Simulation summary

compound	space group	theory	remark	highest zone-center phonon frequency [cm⁻¹]
Cu<sub>5</sub>SnSb	P4/mmm, #123	HSE06 hybrid DFT	doubtful: it relaxed to a cell whose proportions differ from the given one's by over 8%; without LO-TO splitting	188